{"formula": "gas-phase reaction NH2I → NH2 + I", "xc": "PBE0-D3(BJ)", "N-I bond length to the leaving ligand in the reactant [Å]": 2.058, "cumulative Wiberg-Mayer bond order of the leaving ligand to the remaining fragment": 0.98, "k_rel (relaxed force constant) of the bond undergoing dissociation [N/m]": 242, "q_Bader(LG), reactant (LG = leaving group) [e]": 0.24, "non-ZPE-corrected dissociation energy to fragments in their unrelaxed geometries [kJ mol⁻¹]": 219}
{"formula": "gas-phase reaction NI → N + I", "xc": "PBE0-D3(BJ)", "N-I bond length to the leaving ligand in the reactant [Å]": 1.953, "cumulative Wiberg-Mayer bond order of the leaving ligand to the remaining fragment": 1.49, "k_rel (relaxed force constant) of the bond undergoing dissociation [N/m]": 305, "q_Bader(LG), reactant (LG = leaving group) [e]": 0.42, "non-ZPE-corrected dissociation energy to fragments in their unrelaxed geometries [kJ mol⁻¹]": 210}